Ba4N2FI [No. 166], constrained to the Ba4N2FBr lattice
functional: PBEsol0
computed band gap: 2.36 eV

Cu4ZrTe4 [I-42m], on the lattice of Cu4TiTe4
functional: BLYP
computed band gap: 1.18 eV

galena (PbS) [Fm-3m]
functional: HSE06
computed band gap: 0.86 eV
lab value: band gap 0.4 eV (galena)

Cr3N [P6322], -4.5% biaxial strain in the (0001) plane
functional: r²SCAN+rVV10
computed band gap: 0.00 eV

Tl2SCl6 [No. 225], constrained to the Cs2SCl6 lattice
functional: HSE06
computed band gap: 3.06 eV

Hf2N2S [No. 164]
functional: AM05
computed band gap: 0.82 eV

TbOF [No. 129], constrained to the ErOF lattice
functional: HSE06
computed band gap: 0.00 eV

SnCdSeTe [No. 186]
functional: RS-DDH
computed band gap: 0.83 eV

Li5PS [No. 123], [001] axis strained uniaxially by +0.8%
functional: HSE06
computed band gap: 2.07 eV

Y4Se3OF4 [No. 107]
functional: CAM-B3LYP
computed band gap: 5.59 eV

Ag2HgGeS3Te [No. 8], +1.5% isotropic strain within the (001) plane
functional: r²SCAN0
remark: doubtful
computed band gap: 1.69 eV

YWN3 [No. 6], +1.2% isotropic strain within the (001) plane
functional: HSE06
computed band gap: 1.64 eV

SnGe12Si3 [No. 156]
functional: BEEF-vdW
computed band gap: 0.00 eV

Ta2O5 [Cmmm]
functional: WC
computed band gap: 2.18 eV
lab value: Ta2O5 (phase not stated): band gap 4.0 eV

4H-zinc sulfide [No. 186], +2.4% [11-20] uniaxial strain, lateral dimensions fixed
functional: PBEsol
computed band gap: 1.99 eV
lab value: unstrained ZnS (4H, P63mc): band gap 3.85 eV

Pb3HgSn2Te6 [No. 38]
functional: HSE06
computed band gap: 0.00 eV

AgCd2TlSe4 [No. 121]
functional: HSE06
computed band gap: 0.68 eV

TiAlSi [P3212]
functional: HISS
computed band gap: 0.00 eV

Sc2PdAg [No. 71]
functional: HSE06
computed band gap: 0.00 eV

SiS (silicon monosulfide) [No. 36]
functional: HSE06
computed band gap: 0.81 eV

Cu3N (copper nitride) [No. 182]
functional: HSE12
computed band gap: 0.00 eV
lab value: Cu3N (anti-ReO3, Pm-3m): optical gap 1.92 eV (UV-vis absorption)

Hf2CN4 [No. 164]
functional: HSE06
computed band gap: 3.54 eV

Ru2AlSi [No. 225]
functional: rev-vdW-DF2
computed band gap: 0.00 eV

FeB-type MnB [Pnma], +2% biaxial strain in the (100) plane, other dimensions held
functional: HSE06
computed band gap: 0.00 eV
lab value: unstrained MnB (Pnma): band gap 0 eV (a metal, no gap)

Mg2SnZnO4 [No. 25]
functional: SCAN0
computed band gap: 2.57 eV

Ba2MgIn3 [No. 8]
functional: HISS
computed band gap: 0.00 eV

hexagonal hafnium diboride, [11-20] axis strained uniaxially by +1.5%
functional: TM
computed band gap: 0.00 eV
lab value: unstrained HfB2 (P6/mmm): band gap 0 eV (a metal, no gap)

CaC2 (calcium carbide) [No. 136]
functional: r²SCAN+rVV10
computed band gap: 2.18 eV

PbO2 (lead dioxide) [No. 87], [110] axis strained uniaxially by -1.5%
functional: HSE06
computed band gap: 1.49 eV
lab value: unstrained PbO2 (β, P42/mnm): optical gap 1.7 eV

Zn3GaAlSe6 [No. 160]
functional: HISS
computed band gap: 0.44 eV

Cs2TiBr5I [I4mm]
functional: r²SCANh+SOC
computed band gap: 1.86 eV

MgLuCuP2 [No. 156]
functional: AM05
computed band gap: 0.00 eV